Computed values

1. trigonal LaScCd2In2 (No. 156): DFT-PBEsol resistivity ρ at 300 K 34.0 micro-ohm cm